DFT results

At the LDA level, tetragonal Al2GaP2Sb (I-4m2, #119) shows a conduction-band effective mass of 0.34 m_e.
At the r2SCAN level, Sc3YAl2N6 (P-3m1) shows a conduction-band effective mass of 0.34 m_e.
According to r2SCAN, triclinic ordered SnS0.5Se1.5 (P-1, #2) (remark: doubtful) has a conduction-band effective mass of 0.35 m_e.
At the TASK level, monoclinic Cd2Mg2S3Se (Cm, #8) shows a conduction-band effective mass of 0.28 m_e.
According to EV93, tetragonal ordered Mg0.8Zn0.2Se (I4/m, #87) has a conduction-band effective mass of 0.32 m_e.
According to SG4, monoclinic SnNa2Cl5F (Cm, #8) has a conduction-band effective mass of 0.61 m_e.
According to r2SCAN, trigonal GaBiSO6 (P312, #149) has a conduction-band effective mass of 0.71 m_e.
At the r2SCAN level, CuGa3P2Te2 (P-4m2) (remark: doubtful) shows a conduction-band effective mass of 0.16 m_e.
According to r²SCAN+rVV10, tetragonal In4RbI5 (I4/m, #87) has a conduction-band effective mass of 0.38 m_e.
According to r2SCAN, rhombohedral IrCsTe2 (R-3m, #166) has a conduction-band effective mass of 0.26 m_e.
According to r²SCAN+SOC, orthorhombic Pb2Cs2I2Cl3Br (Amm2, #38) has a conduction-band effective mass of 0.19 m_e.
At the r2SCAN level, monoclinic Mg3CaSe4 (Cm, #8) shows a conduction-band effective mass of 0.24 m_e.
At the PBEsol level, monoclinic Rb4Cs2OTe2 (C2/m, #12) shows a conduction-band effective mass of 0.26 m_e.
At the r2SCAN level, rhombohedral GaLuB2O6 (R-3, #148) shows a conduction-band effective mass of 0.58 m_e.
According to MN15-L, tetragonal In2AgPSe2 (I-4m2, #119) has a conduction-band effective mass of 0.07 m_e.
At the r²SCAN+D3(BJ) level, Zr2SnS5Te (P1) shows a conduction-band effective mass of 0.55 m_e.